Crystal, Case, Theory, Remark, Shift of the vacuum level by the adsorbate (relative to the adsorbate-free surface) [eV]
β-Si3N4(0001) surface with 6.0 F and 6.0 NH per nm², "intact adsorbed AlMe3, adsorbate coverage of 0.67 per nm²", r2SCAN on r2SCAN+rVV10 geometries, "at best metastable, as a reacted form is lower", 0.34
amorphous SiO2 with 4.1 OH per nm², "intact adsorbed HCHO, coverage 0.69 per nm²", r2SCAN on r2SCAN+rVV10 geometries, "one small patch, and a learned potential made the glass; the surface is metastable, as it has a lower form; at best metastable, as a reacted form is lower", 0.28
"Ge(100)-2×1 surface saturated with H–Ge–Ge–OH dimers, all oriented the same way within a row", "adsorbed product of the step O-H* + ZrCl4 → O-ZrCl3* + HCl, adsorbate coverage of 0.78 per nm²", r2SCAN on r2SCAN+rVV10 geometries, the product may have lower forms, 0.84
monolayer-H-terminated diamond(111) (one H per top C), "adsorbed product of the step C-H* + SiMe3(NMe2) → C-SiMe3* + HNMe2, adsorbate coverage of 1.14 per nm²", r2SCAN on r2SCAN+rVV10 geometries, the product may have lower forms, 0.00
"a-Si2N2O with 1.7 NH2/nm², 3.4 OH/nm² and 3.4 NH/nm²", "intact adsorbed acetone, adsorbate coverage of 0.85 per nm²", r2SCAN on r2SCAN+rVV10 geometries, "one small patch, and a learned potential made the glass; the surface is metastable, as it has a lower form", -0.40
"Si0.5Ge0.5(100) passivated with OH on the Si end and H on the Ge end of every dimer, switching sides from one dimer to the next in the row", "intact adsorbed HfCl4, adsorbate coverage of 0.82 per nm²", r2SCAN on r2SCAN+rVV10 geometries, one random arrangement of the alloy, 0.79
"Si(100)-(2×1), with one OH and one H on each dimer, and every OH on the same side of the row", "reacted CH2 (inserted into a surface Si-Si bond), coverage 0.85 per nm²", r2SCAN on r2SCAN+rVV10 geometries, "the surface is metastable, as it has a lower form; other products may be lower", -0.07
hydroxylated m-HfO2(-111) with terminal and bridging OH coverages of 2.3 and 2.3 nm⁻², "intact adsorbed Hf(NEt2)4, adsorbate coverage of 0.57 per nm²", r2SCAN on r2SCAN+rVV10 geometries, "at best metastable, as a reacted form is lower", -0.16
clean (0001) face of Al2O3 in the alpha phase, "intact adsorbed MeNH2, adsorbate coverage of 0.73 per nm²", r2SCAN on r2SCAN+rVV10 geometries, -, -0.78
hydroxylated wurtzite ZnO(0001) (5.6 bridging OH/nm²), "reacted AlMe3 (split into C2H6Al (on O) and CH3 (on Zn)), adsorbate coverage of 0.92 per nm²", r2SCAN on r2SCAN+rVV10 geometries, the slab has an unscreened polarization field; other products may be lower, 1.60
bare Cu2O(111) surface, "reacted SiH2I2 (split into H2ISi (on Cu and O) and I (on Cu)), adsorbate coverage of 0.81 per nm²", r2SCAN on r2SCAN+rVV10 geometries, "another termination may be more stable; the surface is metastable, as it has a lower form; includes a rearrangement of the slab; other products may be lower", -0.29